Computed values

Crystal; Symmetry; Functional; Electric field gradient Vzz at the Sb site [10²¹ V/m²]; EFG asymmetry parameter η at Sb; Position of the highest-frequency Sb-121 NQR line [MHz]
Sc3Sb2S; P-3m1, #164; r2SCAN+rVV10; -1.00; 0.00; 4.00
Sc5Ga2Sb; I4/mcm; r2SCAN+rVV10; 2.51; 0.00; 9.90